crystal; symmetry; theory; result
K3Np2ZrS6; C2/m; hybrid DFT (HSE06); calculated band gap 0.2 eV
Cs3La2BiTe6; C2/m; r2SCAN+rVV10; "nearest-neighbour bond length d(Bi–Te) 3.18 Å; nearest-neighbour bond length d(La–Te) 3.24 Å; nearest-neighbour bond length d(Cs–Te) 3.79 Å"
O₅SiSr₃; P4/ncc, No. 130; hybrid DFT (HSE06); "calculated smallest valence-to-conduction band separation at the same k-point 5.59 eV; calculated Eg (with SOC) 5.56 eV"
La₃SrTe₄; Cmmm, No. 65; r2SCAN+rVV10; bulk modulus 54 GPa
Cr₁₀O₁₅Sr; Cmce, No. 64; r2SCAN+U; calculated band gap 0.3 eV
Sr2Au4Al3Sn; P-4m2; DFT (r2SCAN); "mean Bader atomic volume of strontium 18.9 Å^3; mean Bader atomic volume of gold 31.9 Å^3; mean Bader atomic volume of aluminum 10.7 Å^3; mean Bader atomic volume of tin 23.5 Å^3"
Au₅Ca₄Si₃; Cm, No. 8; DFT (r2SCAN); Fermi-level density of states 0.37 per eV per atom
AuInSb; P3m1, No. 156; r2SCAN+rVV10; "gold 5d density of states at the Fermi energy per eV per gold atom 0.11; indium 5s density of states at the Fermi energy per eV per indium atom 0.11; indium 5p density of states at the Fermi energy per eV per indium atom 0.34; antimony 5s density of states at the Fermi energy per eV per antimony atom 0.037; antimony 5p density of states at the Fermi energy per eV per antimony atom 0.78"
Cu2GeF8; C2/m; r2SCAN+U+rVV10; "F 2p electron count per atom (filled states) 5.6; occupied F 2p band center relative to the valence band maximum -2.74 eV"
B₂Mn₃Zr; P6/mmm, No. 191; DFT (r2SCAN); "resistivity–mean free path product along the worst axis 18.8 ×10⁻¹⁶ Ω m²; spin polarization of the current 40 %"
LuNaP₂Se₆; P3̄1c, No. 163; r2SCAN+rVV10; "E above hull 0.0 meV/atom; cohesive energy 3.76 eV atom⁻¹; D_calc 4.71 g cm⁻³"
AgSe₅Y₆; C2/m, No. 12; DFT (r2SCAN); ΔHf -1.7 eV atom⁻¹